Simulation summary

ScAl5N6 (space group #146)
functional: GW (G0W0 from PBE)
calculated electronic band gap: 5.2 eV

SrRu2SnO6 (space group Fm-3m)
functional: GGA-PBEsol
magnetization M: 0.3 Bohr magnetons per atom

trigonal Te (space group P3121), +2% biaxial strain in the (0001) plane, other dimensions held
functional: PBE+D3(BJ)
avg. NN distance rNN: 2.909 angstrom
shortest Te–X distance (X in the first shell): 2.909 angstrom
longest Te–X distance (X = first-shell neighbor): 2.909 angstrom

MnIn2TiO6 (space group #187)
functional: LDA
magnetization M: 0.3 Bohr magnetons per atom